Calculated properties

## AgCuIn4 in I422, no. 97, -3% (110) biaxial strain
GGA-PBEsol results
remark: doubtful
strain-induced change in total energy: 12.89 meV atom⁻¹